- oxygen vacancy near the interface of nitridation-treated SiO2 on the polar surfaces of 4H-SiC, depth 3.0 Å in a-SiO2 from interface 1, Si-face 4H-SiC(0001)/nitrided SiO2, site bound to 2 Si: HISS (remark: one site in one model; shallow levels aren't counted; a lower state of another sort isn't counted) stable charge state at the VBM of 4H-SiC 2 e, equilibrium defect charge with E_F aligned to the bottom of the conduction band of 4H-SiC 0.00 e